Computed values

HSE06 ΔSCF on r2SCAN geometries gives Al on Zn's site next to Li on Zn's site in InGaZnO4 (space group P2/m) (Ga and Zn ordered in rows, charge 0, atom: O with 2 Ga at 1.87 to 2.03 Å, 1 Li at 1.96 Å and 1 Zn at 1.96 Å, 2.0 Å from the defect) (remark: such values missed their lab check) an O 1s XPS chemical shift vs. the equivalent site in the defect-free crystal of -0.37 eV and an O 1s core-level binding energy shift relative to the average over O sites in the perfect crystal of -0.31 eV.